DFT results

formula	space group	theory	speed of sound (longitudinal, polycrystalline) [km s⁻¹]	speed of sound (shear waves, polycrystal) [km s⁻¹]	Debye temperature (elastic) [K]	experimental value
rock-salt NaBr	Fm-3m	MACE-MPA-0 (machine-learned potential)	3.306	1.916	209.5	longitudinal speed of sound 3.33 km/s (NaCl structure, polycrystal, derived from elastic constants and density, VRH average), transverse speed of sound 1.928 km/s (rock salt, 298 K, Hill average of single-crystal elastic constants, ultrasonic pulse), Debye temperature 225 K (rocksalt, calorimetric, low-temperature limit)